Simulation summary

Calculations on the (110) surface of CrGeO4 in I41md (4.4 Å film) with r²SCAN yield an electron affinity (EA) of 6.56 eV.
With optB86b-vdW, we obtain for NbRhAs (niobium rhodium arsenide) in Pnma (remark: doubtful: it includes the strain energy of another functional's geometry) a ΔH$_{f}$ of -0.58 eV per atom.
With r2SCAN+D3(BJ), we obtain for Ir substituting for Pt in Ca2RhPt3 in R-3m (1 in 12) a ΔE$_{sub}$ of 0.69 eV.
With HISS, we obtain for the (110) surface plane of Ag$_{4}$Sn intermetallic in I4/m (4.6 Å film) an electron work function of 3.79 eV.
Calculations on a sheet of Pd2Te2SeS in P3m1 (2 layers) with rev-vdW-DF2 (remark: doubtful) yield an electron work function of 6.10 eV.
Calculations on AlBN$_{2}$ in P3m1 with QSGW yield a theoretical electronic band gap of 6.40 eV.
Calculations on a film with its surfaces parallel to the (100) planes of HfZrCoAs (hafnium zirconium cobalt arsenide) (about 10 Å thick (on the ordered crystal's own axes), with P for the outermost As) with HSEsol yield a magnetization M of 0.09 Bohr magnetons per atom.
Calculations on the (110) surface plane of AsGaInSb in P222$_{1}$ (4.3 Å film) with HSE06 yield a theoretical min. direct gap of 1.809 eV.
Calculations on Al$_{2}$In$_{3}$P$_{3}$Sb$_{2}$ in Cm with GGA-PBEsol (remark: doubtful) yield a reciprocal of the direction-averaged inverse hole effective mass of 0.131 mₑ.
With r2SCAN+D3(BJ)-ATM, we obtain for In substituting for Zr in ZrSnPtS6 in P3m1 (1 in 4) a theoretical maximum bandgap in the neighbourhood of the Fermi energy of 0.951 eV and a theoretical E$_{LUMO}$ − E$_{HOMO}$ of 0.000 eV.
Calculations on the (100) surface plane of alpha-AuTi (9.9 Å film) with MS-B86bl yield an electron work function of 3.59 eV.
With PET-MAD-S 1.6 (machine-learned potential), we obtain for a neutral ruthenium antisite on the tungsten site ($\mathrm{Ru_{W}}$) in W$_{2}$Ru$_{5}$Ir intermetallic in I4/mmm (32-atom cell, from the pure elements) an E$_{form}$ of 0.80 eV.
With r²SCAN, we obtain for the (010) surface plane of TiMoAl$_{2}$ intermetallic in Imm2 (6.3 Å film) an E$_{surf}$ of 2.02 J m⁻².
With HSE12s, we obtain for the (11-20) surface of Ni3Fe in R-3m (6.2 Å film) a theoretical electronic band gap of 0.00 eV.
With GGA-PBEsol, we obtain for the (11-20) surface plane of Ga$_{2}$In$_{3}$P$_{2}$Sb$_{3}$ in R3m (6.5 Å film) a theoretical electronic band gap of 0.26 eV.
Calculations on PtCuAl3 in P3m1 with PET-OMAD-S (machine-learned potential) yield a B$_{0}$ of 120 GPa.
Calculations on Zr3Pt2PdZn3 in P-62m with MACE-MPA-0 (machine-learned potential) yield a B$_{0}$ of 126 GPa.
With HSE06, we obtain for the (010) surface plane of HfTiV$_{2}$O$_{8}$ (hafnium titanium vanadium oxide) in Cmmm (9.9 Å film) (remark: doubtful) an electron affinity (EA) of 5.80 eV.
With GGA-PBEsol, we obtain for a tin-on-vanadium substitution ($\mathrm{Sn_{V}}$) (site 1 of 2) in SrNb$_{2}$V$_{2}$O$_{11}$ (strontium niobium vanadium oxide) in Cm (1 in 4) a ΔE$_{sub}$ of 6.45 eV.
Calculations on the (010) surface plane of Ta$_{3}$V$_{2}$Mo$_{3}$ intermetallic in Immm (4.5 Å film) with r²SCAN yield an electron work function of 4.57 eV.
With HSE06, we obtain for ZrTaAg intermetallic in P4/nmm (remark: doubtful: it includes the strain energy of another functional's geometry) a ΔH$_{f}$ of -0.04 eV per atom.
With PBEsol+DMFT, we obtain for the (001) surface of Ti2Te in I4/mmm (13.1 Å film) a maximum long-time d-shell magnetic moment in the paramagnetic phase of 0.963 Bohr magnetons, a largest instantaneous d-shell magnetic moment of 1.906 Bohr magnetons and an effective mass enhancement of 1.538.
With HSE06, we obtain for a film with its surfaces parallel to the (010) planes of Ga (elemental gallium) (about 12 Å thick, with In for the outermost Ga) an electron work function of 3.96 eV.
Calculations on a two-dimensional (2D) nanosheet of MgMoO$_{6}$Te in P2$_{1}$2$_{1}$2 (1 layer) with optB88-vdW (remark: doubtful) yield a reciprocal of the direction-averaged inverse hole effective mass of 3.075 mₑ.
With PET-OMat-S (machine-learned potential), we obtain for the (10-10) surface of Hf2Zr7 in P-62m (22.4 Å film) an E$_{surf}$ of 1.73 J m⁻².
With HSE06, we obtain for a neutral palladium-site vacancy ($\mathrm{V_{Pd}}$) (8-fold site) in Pd$_{2}$Te$_{3}$ (palladium telluride) in R-3 (40-atom cell) a DOS near E$_{F}$ (about ±0.4 eV) of 0.409 states/eV per atom.
Calculations on Ba4Ru3O10 in Cmce with WC (remark: doubtful: it includes the strain energy of another functional's geometry) yield a ΔH$_{f}$ of -2.22 eV per atom.
With r²SCAN, we obtain for the (100) surface plane of AlAsO$_{4}$ (aluminum orthoarsenate) in Cmmm (6.0 Å film) an E$_{surf}$ of 2.21 J m⁻².
Calculations on the (101) surface of Zr2Ta2Rh in I4/mmm (13.0 Å film) with GGA-PBEsol yield a DOS near E$_{F}$ (about ±0.2 eV) of 0.948 states/eV per atom.
With HSE06, we obtain for the (010) surface plane of LiSrAs (lithium strontium arsenide) in Pnma (6.7 Å film) a theoretical electronic band gap of 1.61 eV.
Calculations on Mg$_{5}$Pd$_{4}$In$_{4}$ intermetallic in I4/m with GGA-PBEsol yield an atomic volume of 19.5 Å^3/atom.
With r2SCAN0, we obtain for a bismuth-on-titanium substitution ($\mathrm{Bi_{Ti}}$) in Mg$_{2}$TiO$_{4}$ (dimagnesium titanate) in Pbam (1 in 4) (remark: doubtful) a theoretical maximum bandgap in the neighbourhood of the Fermi energy of 2.026 eV, a net spin magnetic moment per cell of 0.333 Bohr magnetons and a maximum local spin moment of 0.067 Bohr magnetons.